Calculations on tetragonal ordered Ta₁.₂₅Nb₀.₇₅Pt [I4mm] with PET-OMat-S (machine-learned potential) yield a K_0 of 201 GPa. With PBEsol+SOC, we obtain for tetragonal Co₃CuAl₂ [P4mm] a magnetic moment of 0.41 μB/atom. With HSE06, we obtain for tetragonal Ir₅Pt₃ [P4/mmm] (pressure: 7.5 GPa) a frequency of the lowest Γ-point optical mode (negative values denote imaginary frequencies) of 52.54 cm-1. Calculations on B3As2N [Cmc21] with PBEsol yield a ΔH_f of -0.15 eV/atom.